First-principles data

formula; space group; system; method; remark; result; expt.
GeSb2S4; R3m, no. 160; +0.5% strain applied along the [0001] axis; rVV10; doubtful: the gap is so narrow that the bands may be inverted; hole mass (harmonic mean over directions) 0.406 m_e; -
half-Heusler HfNiSi; -; -; PW91; -; "hole mass (harmonic mean over directions) 0.708 m_e; shear modulus (Hill average) 89.72 GPa; Young's modulus (Hill average) 226.5 GPa; elastic constant C11 274.3 GPa; elastic constant C12 101.1 GPa"; -
YIn3N4; C2/m, no. 12; -; DFT (PBE); doubtful: the gap is so narrow that the bands may be inverted; hole mass (harmonic mean over directions) 0.530 m_e; -
YTaCl8; P2, no. 3; -; DFT (PBEsol); doubtful; hole mass (harmonic mean over directions) 2.466 m_e; -
HfZrO4; Pban, no. 50; -; DFT (PBE); doubtful; hole mass (harmonic mean over directions) 1.540 m_e; -
Mg2PCl; R3m; -; r²SCAN+D3(BJ); doubtful; hole mass (harmonic mean over directions) 0.466 m_e; -
C; Fd-3m; -; GFN1-xTB (tight binding); -; hole mass (harmonic mean over directions) 0.427 m_e; hole mass = 1.1 m_e (diamond, single crystal, effective mass from Hall data, natural p-type, Hall measurements)
HfZrSe4; -; 2D form, uniaxial strain of +3% parallel to the shortest primitive vector, no Poisson relaxation; DFT-LDA; -; hole mass (harmonic mean over directions) 0.155 m_e; -